DFT results

ZrC [Fm-3m], Ir migration by the vacancy mechanism, on C's site, paired with a vacancy of C
functional: r2SCAN
m_Ir, lowest-energy state: 0 μ_B
defect-induced volume change upon relaxation, lowest-energy state: 17.3 Å^3
minimum Ir-Zr distance in the ground state: 2.47 Å